DFT-PBE run on NbCrN (P4/nmm), Mn substituting for Cr, 1 in 8 (remark: doubtful) finished: density of states within about 0.4 eV of the Fermi level = 0.448 states/eV per atom
vdW-DF-cx run on Mg2CuAuF6 (Fm-3m) finished: density of states within about 0.4 eV of the Fermi level = 1.190 states/eV per atom
DFT-PBE run on orthorhombic HfTiSi4(0 1 0) (Amm2), 7.2 Å thick film finished: work function = 4.53 eV
DFT-PBE run on monoclinic PbGe2Si3C3Sn3 (Cm) finished: formation energy = 0.58 eV per atom
DFT-PBEsol run on orthorhombic CdZnO2(1 0 0) (Pmn21), 8.5 Å thick film finished: calculated smallest direct gap = 0.743 eV
revPBE run on Bi3AlO6 (R3), Sn substituting for Bi (site 3 of 3), 1 in 9 (remark: doubtful: it includes the strain energy of another functional's geometry) finished: substitution energy = 0.67 eV
r²SCAN+D3(BJ) run on β-trisilicon tetranitride (P63/m), neutral vacancy on the nitrogen sublattice (VN) (site 2 of 2), 28 atoms/cell finished: net spin moment of the cell = 1 μB, largest spin moment on one atom = 0.111 μB
DFT-PBE run on orthorhombic VTaSe4(0 1 0) (Cmmm), 8.9 Å thick film finished: surface energy = 0.14 J/m²
PET-OMat-S (machine-learned potential) run on CdHgZn3S5 (R3m) finished: bulk modulus = 60 GPa
DFT-r2SCAN run on orthorhombic BIn3Sb2As2 (Amm2) finished: volume = 27.4 Å³ per atom
DFT-PBEsol run on monoclinic Al5GaP3As3 (Cm) finished: density = 3.351 g/cm³, mean distance to the nearest neighbour = 2.390 Å, lattice constant a = 6.817 Å, lattice constant b = 11.81 Å, lattice constant c = 6.820 Å, β of the conventional cell = 109.5 °
DFT-PBEsol run on Cd3SSeTe (Cm) (remark: without LO-TO splitting) finished: highest zone-center phonon frequency = 267 cm⁻¹
DFT-PBE run on cubic Au2S (digold sulfide) (Pn-3m), bismuth incorporated on the sulfur sublattice (BiS), 1/8 substitution finished: lattice constant a = 5.428 Å, mean distance from the doped site to its 4 nearest neighbours = 2.667 Å, change in volume per atom = 5.943 %
r²SCAN+rVV10 run on B1 lead monoselenide(1 1 0), 6.6 Å thick film finished: surface energy = 0.73 J/m²
DFT-r2SCAN run on orthorhombic WMoGe2Si2 (Amm2), neutral antisite tungsten on the molybdenum sublattice (WMo), 36 atoms/cell finished: density of states within about 0.4 eV of the Fermi level = 0.147 states/eV per atom
DFT-PBEsol run on hexagonal cadmium(II) telluride(11-20), 13.8 Å thick film finished: surface energy = 0.24 J/m²